Computed values

In experiments on unstrained CoGe (Ni3Sn4 type, C2/m), the density is 8.24 g/cm³ (pycnometric). DFT-PBEsol gives CoGe (space group R3̄m, rhombohedral) ((112̄0)-plane biaxial strain: +1%) a lattice constant c of 11.08 Å, a density of 8.780 g cm⁻³, an average nearest-neighbor distance ⟨dNN⟩ of 2.445 Å, a shortest center-to-vertex distance in the Ge coordination polyhedron of 2.445 Å, a first-shell Ge bond distance (max.) of 2.461 Å and a lattice strain perpendicular to the (112̄0) planes of -1.092 %.

DFT (LDA) predicts that a sheet of GeCrTe₃ (biaxially strained in plane by +0.8%) has a net spin moment of 0.60 μB/atom.